DFT results

Q: What does HSEsol give for CdZn4Se5 (space group I-4)?
A: The ΔEf is -0.83 eV per atom.

Task: estimate the r2SCAN meta-GGA result for Cu2GeTe2Se (space group Cc).
Answer: ΔEf -0.15 eV per atom